Simulation summary

Crystal  System  Theory  Remark  Result
wurtzite-type GaN with lithium substituted on 8.33% and titanium on 16.7% of the cation sites  σ = 0, monodomain, single SQS configuration, Ga36Ti8Li4N48  r2SCAN  not checked against measurements  piezoelectric stress coefficient e33 0.98 C/m2; piezoelectric stress coefficient e31 -0.31 C/m2; piezoelectric stress coefficient e15 -0.18 C/m2; effective thin-film piezoelectric coefficient e31,f -0.64 C/m2
polar o-Hf0.5Zr0.5O2 co-doped on the cation sublattice with Sr (6.25%) and Nb (12.5%)  0 GPa, Hf13Zr13Nb4Sr2O64 quasirandom supercell, single configuration, single domain, 1-axis on the long axis, 3-axis on the polarization vector as defined from cubic fluorite  HSE06  not checked against measurements  piezoelectric stress coefficient e33 -1.42 C/m2; piezoelectric stress coefficient e31 -3.08 C/m2; piezoelectric stress coefficient e32 -2.30 C/m2; piezoelectric stress coefficient e15 -0.33 C/m2; piezoelectric stress coefficient e24 0.82 C/m2
polar o-HfO2 co-doped on the cation sublattice with Ba (6.25%) and Ta (12.5%)  0 GPa, Hf26Ta4Ba2O64 quasirandom supercell, single configuration, single domain, 1-axis on the long axis, 3-axis on the polarization vector as defined from cubic fluorite  r2SCAN+rVV10  not checked against measurements  piezoelectric stress coefficient e33 -1.41 C/m2; piezoelectric stress coefficient e31 -2.15 C/m2; piezoelectric stress coefficient e32 -1.99 C/m2; piezoelectric stress coefficient e15 -0.35 C/m2; piezoelectric stress coefficient e24 0.52 C/m2
polar orthorhombic (Pca21) Hf0.5Zr0.5O2 with Gd on 12.5% of the cation sites, Si on 6.25% of the cation sites and compensating vacancies on 3.12% of the O sites  stress-free, one quasi-random Hf13Zr13Gd4Si2O62 cell, single domain, axis 1 the long one and 3 along the polarization as counted from fluorite  PBEsol  not checked against measurements; a more distorted form of the stress-free polar phase is lower  piezoelectric stress coefficient e33 -1.11 C/m2; piezoelectric stress coefficient e31 -0.92 C/m2; piezoelectric stress coefficient e32 -1.01 C/m2; piezoelectric stress coefficient e15 0.01 C/m2; piezoelectric stress coefficient e24 0.63 C/m2
wurtzite-type GaN with zinc substituted on 8.33% and zirconium on 8.33% of the cation sites  (0001) film, +2% biaxial strain, one Ga40Zn4Zr4N48 SQS, single-domain  PBEsol  not checked against measurements  piezoelectric stress coefficient e33 1.50 C/m2; piezoelectric stress coefficient e31 -0.31 C/m2; piezoelectric stress coefficient e15 -0.18 C/m2; effective thin-film piezoelectric coefficient e31,f -0.81 C/m2
polar orthorhombic (Pca21) Hf0.75Zr0.25O2 with Ca on 6.25% of the cation sites and compensating vacancies on 3.12% of the O sites  stress-free, one quasi-random Hf23Zr7Ca2O62 cell, single domain, axis 1 the long one and 3 along the polarization as counted from fluorite  r2SCAN  not checked against measurements  piezoelectric stress coefficient e33 -1.05 C/m2; piezoelectric stress coefficient e31 -1.25 C/m2; piezoelectric stress coefficient e32 -1.45 C/m2; piezoelectric stress coefficient e15 -0.21 C/m2; piezoelectric stress coefficient e24 0.55 C/m2
Hf0.5Zr0.5O2 in the polar orthorhombic (Pca2₁) phase with anion-site N (3.12%) and compensating vacancies on 1.56% of the O sites  (111)-oriented film, ε = 0% (biaxial), one Hf16Zr16O61N2 special quasirandom structure, monodomain, x1 along the long cell axis, x3 along P referenced to fluorite  PBEsol  not checked against measurements  piezoelectric stress coefficient e33 -1.12 C/m2; piezoelectric stress coefficient e31 -1.32 C/m2; piezoelectric stress coefficient e32 -1.40 C/m2; piezoelectric stress coefficient e15 -0.19 C/m2; piezoelectric stress coefficient e24 0.69 C/m2